DFT results

Al1 C1 Si1 Ta1 in R3m, no. 160, gallium-for-silicon substitution, 1-in-7 replacement / revTPSS / N(E) within ~0.4 eV of EF: 0.277 states/eV per atom